Calculated properties

At the r2SCAN meta-GGA level, neutral antisite Mo on the Ag sublattice in Ag1 Mo3 (P2/m) (simulation box of 24 atoms) shows a N(E) within ~0.4 eV of EF of 0.676 states/eV per atom.
According to DFT (PBEsol), a Nb substitutional on Ta in a sheet of S4 Ta1 W1 (1/6 substitution) has a N(E) within ~0.4 eV of EF of 0.410 states/eV per atom.
According to DFT-LDA, Pb1 S3 Sn1 (R3m) (at a (0001) biaxial strain of +0.8%, indices referred to the ordered structure's axes) has a N(E) within ~0.4 eV of EF of 0.235 states/eV per atom.
At the DFT (PBE) level, a neutral Ge-on-Sn antisite (4-fold site) in Sn2Si3C2Ge3 (Cm) (30-atom cell) shows a N(E) within ~0.4 eV of EF of 0.141 states/eV per atom.
According to r2SCAN meta-GGA, Sr7Mg (P-6m2) (remark: doubtful) has a N(E) within ~0.4 eV of EF of 1.192 states/eV per atom.
At the DFT (PBE) level, Co1 Ni2 Si6 (P-3m1) shows a N(E) within ~0.4 eV of EF of 0.214 states/eV per atom.
At the DFT (PBE) level, rutile-type RuO2 shows a N(E) within ~0.4 eV of EF of 0.678 states/eV per atom.
According to r2SCAN meta-GGA, a N substitutional on B in orthorhombic RuB2 (1/16 substitution) has a N(E) within ~0.4 eV of EF of 0.249 states/eV per atom.
According to DFT (PBE), Nb substituting for Zr (site 2 of 4) in Zr8C3N5 (Cmm2) (6.25% Nb) has a N(E) within ~0.4 eV of EF of 0.283 states/eV per atom.
According to r2SCAN meta-GGA, a neutral missing La atom in tetragonal LaC2 (simulation box of 24 atoms) has a N(E) within ~0.4 eV of EF of 0.260 states/eV per atom.
According to LAK, neutral interstitial C in Si8 Ta1 W3 (P4/mmm) (simulation box of 24 atoms) has a N(E) within ~0.4 eV of EF of 0.230 states/eV per atom.
According to GFN1-xTB (tight binding), a B substitutional on C (site 3 of 4) in C2 Ge3 (Cm) (25% B doping) has a N(E) within ~0.4 eV of EF of 0.074 states/eV per atom.